DFT results

At the r2SCAN+rVV10 level, lead aluminum sulfide (PbAl₂S₄) [I422] (NSP calculation) shows an E_f of -1.10 eV/atom.
At the HSE06+D3 level, VOF₃ [P4₂nm] shows an E_f of -2.65 eV/atom.
According to LDA, scandium niobium nitride (ScNbN₂) [P6₃/mmc] has a net magnetic moment μ of 0.00 Bohr magnetons per atom.
At the r2SCAN level, manganese tungsten nitride (MnWN₂) [P6₃/mmc] shows a maximum local magnetic moment of 3.99 μ_B, a magnetization of 0.00 T and an energy change from FM to the most stable non-FM ordering of -149 meV per magnetic atom.
According to r2SCAN, radium praseodymium tungsten oxide (Ra₉Pr₄W₁₁O₄₈) [P1] has an E_f of -2.90 eV/atom.
At the r2SCAN level, Ta₂WSiC [Cmcm] shows an E_f of -0.45 eV/atom.
At the r2SCAN level, platinum fluoride (PtF₂) [Pbca] shows a theoretical lowest direct bandgap of 0.60 eV.
At the HSEsol level, cesium indium tin chloride (CsInSnCl₆) [Pna2₁] shows an average volume per atom of 34.7 Å3/atom.
At the r2SCAN+rVV10 level, FeSeI [P2₁/c] shows an average volume per atom of 30.2 Å3/atom.
According to PBE, TbPdIn intermetallic [P6̄2m] has a density of 9.44 g/cm^3, an energy above the convex hull of competing phases of -39 meV per atom and a density of states at the Fermi energy of 0.88 per eV per atom.
According to r2SCAN+rVV10, NaLi2Zn3P3 [R3m] has an average volume per atom of 15.6 Å3/atom.
According to r2SCAN+rVV10, barium tin sulfide (BaSnS₂) [P2₁/c] has a density of 4.62 g/cm^3, an energy above the convex hull of competing phases of -15 meV per atom and a cohesive energy of 4.49 eV/atom. In experiments on BaSnS2 (P21/c), the density is 4.6298 g/cm³ (monoclinic, from X-ray cell).
According to r2SCAN, K₂B₂S₃O₁₃ [R32] has a theoretical band gap of 6.38 eV.
According to r2SCAN, Na2Bi2Al3F17 [C2/m] has an E_f of -3.28 eV/atom.
According to r2SCAN, Y₃CHSe₂ [R3m] has an E_f of -1.51 eV/atom.
At the PBE level, Pb7S2I3Br7 [Pm] shows an average volume per atom of 36.7 Å3/atom.